HISS gives the (110) surface of V2Al3 (P4/m) (8.5 Å film) a density of states within about 0.2 eV of the Fermi level of 0.383 states/eV per atom. mBEEF gives a (1 0 0)-oriented Bi₂LaSb₂ surface (Cmcm, no. 63) (slab thickness = 9.0 Å) a density of states within about 0.2 eV of the Fermi level of 0.579 states/eV per atom.